C2H10Cl2N2 [P21/c] by r²SCAN+SOC -> VB spin splitting 0.00 meV, spin-splitting coefficient αVB 0.00 eV Å, conduction band spin-splitting energy 0.00 meV, spin-splitting strength α in the conduction band 0.00 eV Å
TiFeCo2 [No. 123] by r2SCAN -> electron occupation of the 3d subshell per titanium atom 3.0, barycentre of the filled part of the Ti 3d band referenced to the Fermi energy -2.69 eV, electron occupation of the 3d subshell per iron atom 6.6, barycentre of the filled part of the Fe 3d band referenced to the Fermi energy -3.71 eV, electron occupation of the 3d subshell per cobalt atom 7.8, barycentre of the filled part of the Co 3d band referenced to the Fermi energy -2.90 eV